DFT results

wurtzite Zn0.67Mg0.33O with Sc on 12.5% of the cation sites and compensating vacancies on 6.25% of the cation sites, stress-free, one quasi-random Zn23Mg16Sc6O48 cell, single domain; HSE06 (remark: not checked against measurements); piezoelectric modulus e31 -0.41 C/m2; piezoelectric modulus e15 -0.30 C/m2; e31,f piezoelectric coefficient of a substrate-clamped film -1.99 C/m2